Calculated properties

Hg3SSeTe(11-20) [P3m1], 8.9 Å film by PBEsol → ionization energy 5.20 eV
Ga$_3$As$_2$P [I$\bar{4}$m2, #119], (100) facet, slab thickness = 4.0 Å by PBE0@PBE → ionization energy 6.05 eV